Computed values

Task: estimate the r2SCAN result for rhombohedral perovskite BiAlO$_{3}$ (-0.75% (0001) biaxial strain).
Answer: lattice constant a 5.329 Å, lattice constant c 13.36 Å, density 8.610 g/cm³, mean distance to the nearest neighbour 1.956 Å, shortest distance from Bi to its first shell of neighbours 2.310 Å and longest distance from Bi to its first shell of neighbours 2.507 Å
Measurements on unstrained BiAlO3 (perovskite, R3c) find a density of 8.201 g/cm³ (from unit-cell volume). Measurements on unstrained BiAlO3 (trigonal, R3c) find a = 5.375, c = 13.393 Å.

Task: estimate the PBEsol result for Al$_{3}$NPAs in P3m1.
Answer: lattice constant a 3.651 Å, lattice constant c 9.107 Å, density 3.172 g/cm³ and mean distance to the nearest neighbour 2.148 Å

Task: estimate the PBE result for In$_{4}$NPAs$_{2}$ in Pm (uniaxial strain ∥ [010]: +1.2%).
Answer: lattice constant a 6.737 Å, lattice constant b 4.165 Å, lattice constant c 7.141 Å, density 5.421 g/cm³, mean distance to the nearest neighbour 2.419 Å and shortest distance from In to its first shell of neighbours 2.208 Å

Q: What does PBEsol give for Ga$_{2}$AlP$_{2}$N in P3m1 (-1% (11-20) biaxial strain)?
A: The lattice constant a is 3.623 Å, the lattice constant c is 8.817 Å, the density is 3.981 g/cm³, the mean distance to the nearest neighbour is 2.120 Å, the shortest distance from N to its first shell of neighbours is 1.876 Å and the longest distance from N to its first shell of neighbours is 1.876 Å.

Task: estimate the PBE+D3(BJ) result for InVTe4 in P-6m2 (spins ferromagnetic).
Answer: lattice constant a 3.822 Å, lattice constant c 12.74 Å, density 6.963 g/cm³ and mean distance to the nearest neighbour 2.850 Å

Q: What does PBEsol give for NiTi austenite?
A: The lattice constant a is 2.970 Å, the density is 6.758 g/cm³ and the mean distance to the nearest neighbour is 2.572 Å.
Experimentally, NiTi (Pm-3m) has a = 3.01 Å (A2, probably ordered as B2 type) and a density of 6.45 g/cm³ (high-temperature phase, Nitinol, near-equiatomic).

Task: estimate the rev-vdW-DF2 result for ScGe2SbTe5 in P3m1.
Answer: lattice constant a 4.215 Å, lattice constant c 17.06 Å, density 6.010 g/cm³, mean distance to the nearest neighbour 2.932 Å, shortest distance from Te to its first shell of neighbours 2.887 Å and longest distance from Te to its first shell of neighbours 3.260 Å

Task: estimate the PBE result for NiCu2 in I4/mmm (+0.8% biaxial strain in the (001) plane).
Answer: lattice constant a 2.559 Å, lattice constant c 10.62 Å, density 8.871 g/cm³, mean distance to the nearest neighbour 2.514 Å, shortest distance from Ni to its first shell of neighbours 2.514 Å and longest distance from Ni to its first shell of neighbours 2.559 Å

Task: estimate the PBE+U result for LiLuCrO$_{4}$ in P4/nmm.
Answer: lattice constant a 3.575 Å and lattice constant c 12.40 Å

Task: estimate the PBE result for TaWMo$_{2}$Si$_{8}$ in I-4m2 (+3% (001) biaxial strain).
Answer: lattice constant a 4.714 Å, lattice constant c 15.76 Å, density 7.412 g/cm³, mean distance to the nearest neighbour 2.613 Å, shortest distance from Mo to its first shell of neighbours 2.625 Å and longest distance from Mo to its first shell of neighbours 2.698 Å

Task: estimate the PBEsol result for hexagonal Li3P in P63/mmc (+3% biaxial strain in the (0001) plane).
Answer: lattice constant a 4.356 Å, lattice constant c 7.543 Å, density 1.387 g/cm³, mean distance to the nearest neighbour 2.510 Å, shortest distance from P to its first shell of neighbours 2.508 Å and longest distance from P to its first shell of neighbours 2.815 Å
In the lab, unstrained Li3P (Na3As type, P63/mmc) shows a = 4.26, c = 7.58 Å and a density of 1.43 g/cm³ (298 K).

Task: estimate the PBEsol result for Li$_{2}$NbBiO$_{6}$ in R3 (+4.5% (0001) biaxial strain).
Answer: lattice constant a 5.586 Å, lattice constant c 14.12 Å, density 5.377 g/cm³, mean distance to the nearest neighbour 2.056 Å, shortest distance from Nb to its first shell of neighbours 1.921 Å and longest distance from Nb to its first shell of neighbours 2.133 Å

Q: What does PBE give for InAlO$_{3}$ in C2/m (at a pressure of 6 GPa)?
A: The lattice constant a is 12.78 Å, the lattice constant b is 3.168 Å, the lattice constant c is 5.913 Å, the density is 5.369 g/cm³, the mean distance to the nearest neighbour is 1.838 Å and the shortest distance from Al to its first shell of neighbours is 1.751 Å.

Task: estimate the PBE result for Mg$_{2}$Ti$_{3}$FeC in Fd-3m.
Answer: lattice constant a 11.85 Å

Q: What does PBE give for rhombohedral Sb (+2% (0001) biaxial strain)?
A: The lattice constant a is 4.464 Å, the lattice constant c is 11.28 Å, the density is 6.231 g/cm³, the mean distance to the nearest neighbour is 2.976 Å, the shortest distance from Sb to its first shell of neighbours is 2.976 Å and the longest distance from Sb to its first shell of neighbours is 2.976 Å.
Measurements on unstrained Sb (rhombohedral, R-3m) find a density of 6.7 g/cm³ (293 K). Measurements on unstrained Sb (trigonal, R-3m) find a = 4.307, c = 11.273 Å.

Q: What does PBEsol give for TaNbAsP in Pmm2?
A: The lattice constant a is 3.354 Å, the lattice constant b is 3.397 Å, the lattice constant c is 11.45 Å, the density is 9.667 g/cm³, the mean distance to the nearest neighbour is 2.540 Å and the shortest distance from P to its first shell of neighbours is 2.512 Å.